{"formula": "LiAg2SO4F", "sg": "P-42m", "xc": "MS-B86bl", "remark": "doubtful: the cell and its end members may not have kept one structure", "formation energy referenced to the P-43m phases of Ag3SO4F and Li3SO4F [meV/atom]": 15.42}